Within DFT-LDA, rhombohedral Rb2Au6SnSi in R3m (remark: doubtful: it includes the strain energy of another functional's geometry) is found to have a ΔH_mix relative to RbAu3Si (R3m) and RbAu3Sn (R3m) of -6.173 meV per atom. Within HSE06 hybrid DFT, a (11-20) slab of barium hexafluorotitanate (roughly 7 angstroms thick) is found to have an E_vac − E_VBM of 10.89 eV. Within rev-vdW-DF2, ZrTiPt2Se6Te2 in Cm is found to have a cell volume per atom of 23.7 Å³ per atom. tetragonal Zr2Ti2VN5 in I4mm was studied in PET-OMat-S (machine-learned potential), where its lowest zone-center optical phonon frequency (negative if imaginary) equals 103.9 1/cm. Within DD-r²SCANH, SrPb2I6 in C2/m is found to have a theoretical E_gap of 3.66 eV. The (100) surface of NiAsS in Pca21 (8.4 Å film) was studied in DFT (PBEsol), where its N(E) within ~0.2 eV of E_F equals 0.444 states/eV per atom. Within r2SCAN meta-GGA, a (110) slab of Sc2RuIr (≈9 Å thick, Ir → Co substitution at the outermost Ir sites) (remark: doubtful) is found to have a workfunction of 3.84 eV. A S_O center (site 1 of 6) in triclinic Y4Zr3O12 in P-1 (1 out of 24) was studied in MACE-MPA-0 (machine-learned potential), where its energy of substitution equals 3.64 eV. An As_Sb center (next to 4 Al) in orthorhombic ordered Ga0.25Al0.75Sb in Amm2 (1 out of 16) was studied in PET-MAD-S 1.6+D3(BJ) (machine-learned potential), where its energy of substitution equals -0.60 eV. monoclinic CdHgZn6Te8 in Cm was studied in r2SCAN meta-GGA, where its cell volume per atom equals 30.2 Å³ per atom. tetragonal BaMg3La2 in P4/mmm was studied in HSE06 hybrid DFT, where its N(E) within ~0.2 eV of E_F equals 0.776 states/eV per atom. The (11-20) surface plane of rhombohedral BaSrNCl in R3m (3.9 Å thick) was studied in PET-OMAD-S (machine-learned potential), where its γ_surf equals 0.41 J/m^2. Within HSE06 hybrid DFT, Cs6K4AgAuBi4 in C2/m is found to have a theoretical E_gap of 1.00 eV. Within r2SCAN meta-GGA, the (001) surface of LaCuO3 in P21/c (12.5 Å film) is found to have a CBM depth below vacuum of 3.73 eV. Within vdW-DF3-opt1, the (110) surface plane of tetragonal La4CuZn in P4/mmm (10.5 Å thick) is found to have a workfunction of 3.06 eV. A Te_Br center in monoclinic HPbSeBr in C2/m (1 out of 6) was studied in HSE06 hybrid DFT (remark: doubtful: it includes the strain energy of another functional's geometry), where its energy of substitution equals 2.25 eV.